hydroxylated α-Al2O3(0001), with 15.3 bridging OH per nm², C atom (in CH3AlClO3; bonded to 3 H and O) of the adsorbed product of the step O-AlMeCl* + O3 → O-AlCl(OOOMe)* (earlier: AlMe2Cl monomer binds at O-H and loses Me as CH4), coverage 0.73 per nm²; HSE06 ΔSCF on r2SCAN+rVV10 geometries (remark: not checked against measurements; the product may have lower forms); ΔBE(C 1s) vs. C bonded to 3 H and Al in AlMe2Cl(g) 0.60 eV
α-cristobalite SiO2(101) with 4.9 OCH3 per nm², C atom (in CH3; bonded to 3 H, and to C of the surface) of reacted GaMe3 (split into C2H6Ga (on O) and C2H6 (with CH3 from the slab, with no bond to the surface)), coverage 0.61 per nm²; r2SCAN ΔSCF on r2SCAN+rVV10 geometries (remark: not checked against measurements; other products may be lower); C 1s CLS (ref.: C bonded to 3 H and Ga in GaMe3 gas) -0.20 eV; C 1s initial-state shift with respect to C bound to 3 H and Ga in the gas-phase GaMe3 molecule 0.04 eV; final-state part of the C 1s binding-energy shift vs. C bonded to 3 H and Ga in gas-phase TMGa -0.24 eV
SiO2 on 4H-SiC(11-20), C atom (bonded to 3 C at 1.56 to 1.57 Å; 0.5 Å from the defect's centre; 6.5 Å into the 4H-SiC from the interface) at a Si vacancy (charge +1; spin moment 1 μB; 6.8 Å into the 4H-SiC from the interface) in a stack; HSE06 ΔSCF (remark: atoms' shifts narrowly missed their lab check; one small model of the interface; the mean of any spin-split line; atoms move off their sites); C 1s XPS chemical shift from the mean binding energy in the defect-free 4H-SiC interior 2.61 eV
clean β-Si3N4(0001) slab, C atom (in C8H12Pt; bonded to 3 C) of reacted Pt(MeCp)Me3 (split into C9H15Pt (on N and Si) and H (on N)), coverage 0.67 per nm²; PBEsol ΔSCF on r2SCAN+rVV10 geometries (remark: not checked against measurements; the surface is metastable, as it has a lower form; other products may be lower; less sure, as electrons probably drifted into a level that the hole pulls down); core-level C 1s binding-energy shift (relative to C bonded to 3 C and Pt in gaseous Pt(MeCp)Me3) 0.05 eV